Task: estimate the r2SCAN on HSE06 geometries result for a nitrogen–vacancy defect pair (NO–VO) in theta-alumina (charge 0, spin 1/2, on the O site with 3 Al at a mean 1.83 Å and the O site with 4 Al at a mean 1.93 Å, about Cs symmetry, nucleus: Al with 3 O at 1.75 to 1.78 Å, with the most spin) (remark: this charge is never the stable one; the isotropic part lacks core polarization).
Answer: a_iso(²⁷Al) 607 MHz and b(²⁷Al) = (A∥ − A_iso)/2 32.7 MHz

Q: What does PBEsol on HSE06 geometries give for O on N's site next to Si on Al's site in wurtzite AlN [P63mc] (charge +1, spin 1/2, about Cs symmetry, nucleus: Al with 1 O at 1.82 Å and 3 N at 1.86 to 1.89 Å, 3.35 Å from the atom with the most spin, mean of 2 alike) (remark: this charge is never the stable one; the isotropic part lacks core polarization)?
A: The a_iso(²⁷Al) is -2.25 MHz and the b(²⁷Al) = (A∥ − A_iso)/2 is 0.97 MHz.